{"formula": "orthorhombic chromium tetraboride", "sg": "No. 58", "xc": "r2SCAN", "high-energy cut-off of the phonon spectrum [meV]": 120}